Calculated properties

ordered In0.5Al0.5Sb (space group P-4m2) | LDA | frequency of the lowest Γ-point optical mode (negative values denote imaginary frequencies) 36.79 1/cm
MoPAs (space group Cmc2_1), -1.5% biaxial strain parallel to (001) | PBEsol | frequency of the lowest Γ-point optical mode (negative values denote imaginary frequencies) 146.7 1/cm
As2Se3 (space group C2/m), under uniaxial strain of -3% in the [100] direction | HSE06+D3(BJ) | frequency of the lowest Γ-point optical mode (negative values denote imaginary frequencies) 54.54 1/cm
Sn3AgAu4 (space group Pmm2), under uniaxial strain of -2% in the [001] direction | r²SCAN | frequency of the lowest Γ-point optical mode (negative values denote imaginary frequencies) 28.03 1/cm
NbZr2C (space group Cmcm), +1% biaxial strain in the (010) plane | r²SCAN | frequency of the lowest Γ-point optical mode (negative values denote imaginary frequencies) 64.74 1/cm
ordered Cs0.2K0.4Rb0.4F (space group C2/m), under uniaxial strain of -2% in the [001] direction | r²SCAN | frequency of the lowest Γ-point optical mode (negative values denote imaginary frequencies) 50.06 1/cm | average high-frequency dielectric constant 2.072 | orientationally averaged refractive index in the long-wavelength limit 1.439
Pt6WV (space group P-6m2) | PET-OMat-S (machine-learned potential) | frequency of the lowest Γ-point optical mode (negative values denote imaginary frequencies) 60.17 1/cm
RhV (space group Cmmm), +3% biaxial strain parallel to (100) | HISS | frequency of the lowest Γ-point optical mode (negative values denote imaginary frequencies) 137.9 1/cm